Simulation summary

ZnAu2Al in P4/mmm was studied in optB86b-vdW (remark: doubtful: it includes the strain energy of another functional's geometry), where its E$_f$ equals -0.3 eV/atom.
ordered Cd$_{0.5}$Hg$_{0.25}$Zn$_{0.25}$S$_{0.75}$Se$_{0.25}$ in Pm, no. 6 was studied in DFT-LDA, where its E$_f$ equals -0.6 eV/atom.